Calculated properties

formula  case  theory  remark  result
CH₃O adsorbed on Ir(211) with a precoverage of 1.8 CH₂CHCH₂ nm⁻²  1.09 nm² cell  optB88-vdW//rev-vdW-DF2  the same calculation in rev-vdW-DF2 missed its lab check on clean surfaces  ΔEf (vs. CH₄(g), H₂O(g), H₂(g)) 0.31 eV; adsorption energy penalty vs. the clean surface (positive = weaker binding) 0.13 eV
SiH2CH3 adsorbed on Si-terminated Mo3Si(110) precovered with 3.7 N(CH3)2 per nm²  1.35 nm² cell  r2SCAN+rVV10//rev-vdW-DF2  the same calculation in rev-vdW-DF2 missed its lab check on clean surfaces; the layer rearranges into a higher form than its reference, and a lower one may exist; the search may have missed a lower arrangement of the layer  ΔEf (vs. CH₄(g), SiH₄(g), H₂(g)) -0.85 eV; adsorption energy penalty vs. the clean surface (positive = weaker binding) 0.35 eV
interstitial oxygen near the interfaces of a HfO₂/SiO₂ bilayer dielectric on Si(001)  2.0 Å into the amorphous SiO2 from interface 2, the first interface of SiO2 with HfO2, bonded to 1 Hf + 1 Si at charge -2, Fermi level at the VBM of Si, against O2 molecules  HISS  one site in one model; not checked against measurements  E_f (q = -2) -1.69 eV
interstitial O near the interface of SiO2 on Si0.5Ge0.5(001) strained to Si  0.3 Å into the amorphous SiO2 from interface 1, bonded to 2 Si at charge 0, bonded to 2 Si at charge -2, Fermi level at the VBM of Si0.5Ge0.5, against O2 molecules  hybrid DFT (HSE06)  one site in one model; its rebonding leaves an atom further out short of a bond; not checked against measurements  E_f (q = -1) -0.37 eV; E_f (q = -2) 0.26 eV
S on O's site near the interface of amorphous HfO2 on monolayer WS2  3.0 Å into the amorphous HfO2 from interface 1, at a site bonded to 3 Hf, Fermi level at the VBM of monolayer WS2, against orthorhombic S8 and O2 molecules  HISS  one site in one model; includes a wider rearrangement of the stack; not checked against measurements  E_f (q = +1) 4.70 eV
substitutional fluorine impurity (F_O) in an amorphous oxide of Ga and Zn in the atomic ratio 1:5  mean over 3 sites with 1 Ga + 1 Zn around the defect's anion, Fermi level at the conduction band minimum, against ½F2 and ½O2  hybrid DFT (HSE06)  a learned potential made the glass; not checked against measurements  E_f (q = +1) -0.49 eV
Zr(CH₃O)(CH₃) adsorbed on Si-terminated ZrSi₂(021) (axes c < a < b)  -  rev-vdW-DF2  this method missed its lab check  E_f (vs. Zr(s), CH₄(g), H₂O(g), H₂(g)) -0.94 eV
CH₃CNH adsorbed on the Pt(111) surface  -  rev-vdW-DF2  this method missed its lab check  ΔEf (vs. CH₄(g), NH₃(g), H₂(g)) 1.29 eV
substitutional fluorine impurity (F_O) in amorphous InGaZnO₄ prepared by melt quenching at 270 K/ps  at an O site originally bonded to Ga at 1.80 Å, In at 2.16 Å, In at 2.17 Å, Fermi level at the conduction band minimum, against ½F2 and ½O2  DFT (r2SCAN)  a learned potential made the glass; not checked against measurements; one site in one model; includes a lasting rearrangement of the glass  E_f (q = +1) -1.13 eV
H interstitial in an amorphous In-Y mixed oxide (In:Y = 5:1 by moles of metal)  mean over sites, Fermi level at the conduction band minimum, against ½H2  hybrid DFT (HSE06)  a learned potential made the glass; not checked against measurements  E_f (q = +1) -0.73 eV; DFE in charge state -1 (hydride only in charge state -1) 1.11 eV
CHOH(ads) on Ru(0001) (1.9 CH3C5H4/nm² preadsorbed)  1.59 nm² cell  r2SCAN+rVV10//rev-vdW-DF2  the same calculation in rev-vdW-DF2 missed its lab check on clean surfaces; an adsorbed state may be short-lived  ΔEf (vs. CH₄(g), H₂O(g), H₂(g)) 1.27 eV
SiH₃SiH₂ adsorbed on the CH₃-precovered Si-terminated NbSi₂(10-12) surface (7.8 CH₃/nm²)  1.53 nm² cell  r2SCAN+rVV10//rev-vdW-DF2  the same calculation in rev-vdW-DF2 missed its lab check on clean surfaces; the surface itself rearranges; the layer rearranges into a higher form than its reference, and a lower one may exist; may include a further rebuilding of the surface  formation energy w.r.t. SiH₄(g) + H₂(g) -0.37 eV
In on Al's site near the interface of Al2O3 on As-terminated In0.5Ga0.5As(001)  0.2 Å into the amorphous Al2O3 from interface 1, the upper As-terminated (001) face of In0.5Ga0.5As against Al2O3, at a site bonded to 1 As + 4 O, Fermi level at the VBM of In0.5Ga0.5As, against tetragonal In and fcc Al  HISS  one site in one model; includes a wider rearrangement of the stack; not converged with the cell's size; a hybrid's energy for a metal is a doubtful reference; not checked against measurements  E_f (q = 0) 2.92 eV; E_f (q = -1) 3.46 eV; E_f (q = -2) 4.22 eV
C₂H₅/Mo(110) with 1.7 preadsorbed C6H5C2H5 per nm²  1.75 nm² cell, PhEt: ethylbenzene  rev-vdW-DF2  this method missed its lab check on clean surfaces; the search may have missed a lower arrangement of the layer  formation energy w.r.t. CH₄(g) + H₂(g) 0.58 eV
Zn-on-Al substitutional defect near the amorphous Al₂O₃/amorphous InGaZnO₄ heterointerface  2.0 Å into the amorphous Al2O3 from interface 2, at a site bonded to 4 O, Fermi level at the VBM of amorphous InGaZnO4, against hcp Zn and fcc Al  hybrid DFT (HSE06)  one site in one model; a hybrid's energy for a metal is a doubtful reference; not checked against measurements  E_f (q = 0) 6.29 eV; E_f (q = -1) 7.24 eV
interstitial O near the interface of SiO2 on Si3N4  1.5 Å into the amorphous Si3N4 from interface 2, bonded to 3 Si at charge +2, bonded to 2 Si at charge -2, Fermi level at the VBM of amorphous Si3N4, against O2 molecules  HISS  one site in one model; the defect moves or rebonds away from this site; its depth differs with its charge; not checked against measurements  E_f (q = -1) 2.93 eV; E_f (q = -2) 4.89 eV